Calculated properties

r2SCAN predicts that NiPtSn2 in P-6m2 has a formation energy of -0.42 eV per atom.
r2SCAN gives Rb2Ti2O5 in C2/m a formation energy of -2.92 eV per atom.
PBE-D4 gives Mg-ZIF with F at the 2-, 4- and 5-positions of the linker a static permittivity of 1.87, a density of 1.03 g/cm³ and a largest sphere that fits of 10.5 Å.
r2SCAN predicts that Pt5Si in I4/mcm has a density of 18.68 g/cm³, a cohesive energy of 5.83 eV/atom and a states at Fermi level of 0.80 per eV per atom.
r2SCAN gives Rb6Na2Nb2O9 in P-1 a formation energy of -2.15 eV per atom.
r2SCAN gives ScGa(PO4)2 in I-4m2 a formation energy of -2.62 eV per atom.
PBE gives the (001) surface of LiIrSn4 in I4/mcm a work function of 3.52 eV.
r2SCAN gives ZrSi2PoO8 in I-4m2 a formation energy of -2.71 eV per atom.
r2SCAN gives Ni2SbAs2P in Pm a net magnetic moment of 0.00 μB per atom.
PBE barriers and bonds in kinetic Monte Carlo predicts that Rh-on-Rh(100) growth (substrate temperature 535 K, deposition rate 0.1 ML/s) has a log10 of the islands per cm² of 12.75 and a seed left bare at 1 ML of 12.1 %.
PBEsol predicts that Nd4CdS5F4 in P4/nmm has a volume of 17.9 Å³ per atom.
diffusion Monte Carlo on cohesion (with LDA's fixed nodes) predicts that BaBe2O3 in R3 has a cohesive energy by diffusion Monte Carlo of 5.73 eV per atom.
r2SCAN gives CaPtH4 in C2/c a formation energy of -0.58 eV per atom.
PBE gives H–Si–CH2–Si(O)–OH dimers at −1% strain a strain and crowding energy of 0.88 eV per dimer and an ionisation energy of 4.75 eV.
r²SCAN+rVV10 predicts that LaAg2 in Imma has a net magnetic moment of 0.00 μB per atom.
PET-MAD, on a structure that it relaxed and DFT didn't gives the (111) facet of LaIr2B2 in Fddd an adsorption energy of C by a learned potential, which relaxed the structure of 1.94 eV.